DFT results

PBEsol predicts that the lanthanum scandium aluminum oxide LaScAl2O6 (I-42m) has an atomic volume of 10.1 A^3/atom.
PBEsol gives TiNbRu2 intermetallic (P4/mmm) (+2% biaxial strain in the (001) plane, other dimensions held) an average nearest-neighbor distance ⟨d_NN⟩ of 2.716 Å, a shortest Ti–neighbor distance in the first coordination shell of 2.716 Å and a longest Ti–X distance (X = first-shell neighbor) of 2.716 Å.
PBE gives wurtzite cadmium selenide (P63mc) (+2.4% biaxial strain in the (0001) plane) an out-of-plane strain ε_⊥ for the (0001) orientation of -1.988 %.
PBE gives ordered Hf0.25Zr0.75Se2 (Amm2) a calculated smallest direct gap of 0.467 eV.